Computed values

Al$_{15}$HoCa$_{4}$ [R$\bar{3}$m, no. 166]
functional: DFT-PBEsol
volumetric mass density: 3.17 g/cc
DOS at the Fermi level: 0.32 per eV per atom

WHfCs$_{2}$B$_{2}$O$_{9}$ [C222$_{1}$, no. 20]
functional: DFT-r2SCAN
volumetric mass density: 4.75 g/cc
formation energy ΔE$_{cp}$ relative to the most competing phases: 26 meV/atom
E$_{coh}$: 6.31 eV/atom

Os$_{4}$Si$_{3}$ [Pnma, no. 62]
functional: DFT-PBEsol
volumetric mass density: 15.49 g/cc
formation energy ΔE$_{cp}$ relative to the most competing phases: 80 meV/atom
DOS at the Fermi level: 0.34 per eV per atom

Ca7ZrIrZn [P4/nmm]
functional: DFT-r2SCAN
volumetric mass density: 3.00 g/cc
formation energy ΔE$_{cp}$ relative to the most competing phases: 82 meV/atom
E$_{coh}$: 3.05 eV/atom
DOS at the Fermi level: 1.12 per eV per atom

Co$_{2}$Ba$_{3}$F$_{12}$ [Pn$\bar{3}$m, no. 224]
functional: r²SCAN+rVV10
volumetric mass density: 4.93 g/cc
formation energy ΔE$_{cp}$ relative to the most competing phases: 25 meV/atom
E$_{coh}$: 4.90 eV/atom

cubic germanium(II) telluride [Fm$\bar{3}$m, no. 225]
functional: r²SCAN+rVV10
volumetric mass density: 6.33 g/cc
formation energy ΔE$_{cp}$ relative to the most competing phases: 49 meV/atom
E$_{coh}$: 3.30 eV/atom
experimental value: density = 6.16 g/cm³ (cubic, 298 K); GeTe (R3m): cohesive energy = 589 kJ/mol (heats of formation)

K2TaSbO6 [R3]
functional: DFT-r2SCAN
volumetric mass density: 5.14 g/cc
formation energy ΔE$_{cp}$ relative to the most competing phases: 58 meV/atom
E$_{coh}$: 5.22 eV/atom

Y2BiO2 [Cmce]
functional: r²SCAN+rVV10
volumetric mass density: 6.95 g/cc
formation energy ΔE$_{cp}$ relative to the most competing phases: -67 meV/atom
E$_{coh}$: 6.36 eV/atom
DOS at the Fermi level: 0.10 per eV per atom

half-Heusler AlLiSi
functional: DFT-r2SCAN
volumetric mass density: 1.97 g/cc
formation energy ΔE$_{cp}$ relative to the most competing phases: 152 meV/atom
E$_{coh}$: 3.38 eV/atom

FeAsP [Pmn2$_{1}$, no. 31]
functional: DFT-r2SCAN
volumetric mass density: 6.50 g/cc
formation energy ΔE$_{cp}$ relative to the most competing phases: 31 meV/atom
E$_{coh}$: 3.91 eV/atom

Ca3Bi2O8 [I41/a]
functional: DFT-r2SCAN
volumetric mass density: 5.91 g/cc
formation energy ΔE$_{cp}$ relative to the most competing phases: 20 meV/atom
E$_{coh}$: 4.65 eV/atom

Ti$_{3}$N$_{7}$ [I4/mmm, no. 139]
functional: DFT-r2SCAN
volumetric mass density: 3.45 g/cc
E$_{coh}$: 5.81 eV/atom
DOS at the Fermi level: 0.404 per eV per atom